{"formula": "a-In2O3-HfO2-SnO2 (molar ratio 41.8:42.6:15.6)", "xc": "r2SCAN with HSE06's shift", "remark": "a learned potential made the glass", "n at 633 nm": 2.076}
{"formula": "amorphous Hf77Al23 oxynitride with 8% N", "xc": "r2SCAN meta-GGA", "remark": "a learned potential made the glass", "total dielectric constant (electronic + ionic)": 17.985}
{"formula": "amorphous In2O3-doped SnO2 (16.3 mol% In2O3)", "xc": "r2SCAN+rVV10", "remark": "a learned potential made the glass; this method failed its lab check; its conductivities tend to be low", "Allen–Feldman κ at 600 K [W/m·K]": 0.932}
{"formula": "a-Se79As16P5", "xc": "r2SCAN+rVV10", "remark": "a learned potential made the glass", "harmonic lattice specific heat CV at 100 K [J/g·K]": 0.230, "harmonic lattice specific heat CV at 150 K [J/g·K]": 0.271, "harmonic lattice specific heat CV at 200 K [J/g·K]": 0.292, "harmonic lattice specific heat CV at 250 K [J/g·K]": 0.304, "harmonic lattice specific heat CV at 300 K [J/g·K]": 0.311, "harmonic lattice specific heat CV at 400 K [J/g·K]": 0.318}